At the r²SCAN+U level, Ti2RuO6 (titanium ruthenium oxide) (space group No. 65) shows an energy lowering from the trial's own spin structure to the most stable one found, whether collinear or non-collinear of 0.0 meV per magnetic atom, a noncollinear stabilization energy with the crystal structure held fixed of 0.0 meV per magnetic atom, an E(lowest collinear) − E(noncollinear) of 0.0 meV per magnetic atom, an E(lowest coplanar or collinear) − E(noncoplanar) of 0.0 meV per magnetic atom, a magnetization allowing for noncollinear spins of 0.00 T and a m_net per magnetic atom (spins free to rotate) of 0.00 μ_B. According to r²SCAN+rVV10, Co2GaTaS6 (cobalt gallium tantalum sulfide) (space group No. 156) has a volume of 17.0 Å³/atom.